Simulation summary

cubic ZrC by DFT-LDA (remark: without LO-TO splitting) → maximum zone-center phonon frequency (no LO-TO splitting) 452 cm^-1 [observed: zone-centre TO phonon 13 THz (zone-centre optical mode, TO and LO not distinguished)]
TiTaN2 (space group P4/mmm) by LAK → near-Fermi-level density of states (DOS, window half-width ≈ 0.2 eV) 0.431 states/eV per atom